First-principles data

## β-Si3N4(0001) with 6.0 NH2 and 6.0 NH per nm², reaction N-SiH(NMe2)2* + NH2 → N-SiH(NMe2)(NMeCH2)* + NH3 (hydrogen abstraction by a radical; following N-H* + SiH(NMe2)3 → N-SiH(NMe2)2* + HNMe2; the grafted Si is bonded to one NH of the surface), 1.50 nm² cell
r2SCAN+rVV10 results
remark: so low a frequency is only rough
lower limit for the imaginary reaction-coordinate frequency of the activated complex: 115 cm^-1

## a-SiO2 at a surface coverage of 4.1 OH/nm², reaction O-H* + SiI4 → O-SiI3* + HI (first ligand exchange), calculated in a cell of 1.45 square nanometers
r2SCAN+rVV10 results
remark: one patch of a glass that a learned potential made; so low a frequency is only rough
lower limit for the imaginary reaction-coordinate frequency of the activated complex: 19 cm^-1